Crystal & Case & Theory & Remark & ¹⁷O QCC (C_Q) [MHz] \\
\hline
amorphous InGaZnO$_{4}$ generated with a cooling rate of 270 K/ps & O atom (bonded to 1 In, 2 Ga and 1 Zn; 2.98 Å from the defect) at an O vacancy holding one H (charge -1; as H on metal; the missing O was bonded to 2 In and 1 Ga; nearest metals In at 1.8 Å, Ga at 2.1 Å, In at 2.4 Å, In at 3.5 Å and Ga at 3.5 Å) & HSE06 on r2SCAN geometries & such values missed their lab check; a learned potential made the glass; it may ionize in a larger cell; metals trap two of the electrons, and in HSE06 such forms are almost never as stable as charge +1 & 2.99 \\